| Formula | Case | Functional | Remark | ⁹¹Zr quadrupole coupling constant C<sub>Q</sub> [MHz] | Quadrupolar asymmetry parameter η<sub>Q</sub> |
|---|---|---|---|---|---|
| baddeleyite (zirconium oxide) | vacancy-Cl pair (V<sub>O</sub>–Cl<sub>O</sub>), charge -2, spin 1/2, on the O site with 4 Zr at a mean 2.21 Å and the O site with 3 Zr at a mean 2.09 Å, about C1 symmetry, nucleus: Zr with 5 O at 2.13 to 2.45 Å and 1 Cl at 2.41 Å, 3.19 Å from the atom with the most spin | HSE06 | not checked against measurements | 18.4 | 0.46 |